Crystal & Space group & System & Theory & Maximum first-shell bond length around germanium [angstrom] & Lattice strain Δd/d$_{0}$ of the (001) planes [%] \\
\hline
GeSi$_{2}$O$_{6}$ & C2 & -1% biaxial strain in the (001) plane & PBE & 1.754 & 0.368 \\